We ran rev-vdW-DF2 on the band of the Si-O stretch of OH bonded to Ga and Si (one mode per cell) at the reacting site before the step Ga-O-H* + HfCl4 → Ga-O-HfCl3* + HCl (earlier: GaMe3 binds at O-H and loses Me as CH4, then H2O replaces the grafted group's Me with OH, releasing CH4 (twice)) on α-cristobalite SiO2(101) surface with 4.9 single silanol groups per nm² (cell area 1.6 nm²) (remark: not checked against measurements) and found that its integrated IR absorption intensity per cell, polarised along the surface normal is 13 km/mol.